## Cl adatom on clean Cu(111), θ = 1.14 nm⁻²
r2SCAN+rVV10 results
d_min(Cl_ads-Cu_surf): 2.35 Å